Computed values

- the reaction AlH(CH3)2F* → AlH(CH3)2* + F* on Al-terminated RuAl(100): RPBE//rev-vdW-DF2 (remark: this method puts whole depositions too far uphill) ΔrE for separately adsorbed species 0.08 eV
- reaction Al(C2H5)2(dmap)* → Al(C2H5)2* + dmap* on Al-terminated θ-CuAl2(001), dmap: 1-dimethylamino-2-propoxide: RPBE//rev-vdW-DF2 (remark: this method puts whole depositions too far uphill) ΔrE for separately adsorbed species 0.16 eV